DFT results

We ran AM05 on ZrNbV4Ir2 in Pm (remark: doubtful: it includes the strain energy of another functional's geometry) and found that its mixing energy relative to ZrNb5Ir2 and ZrV5Ir2 in the P-4m2 structure is 15.69 meV/atom.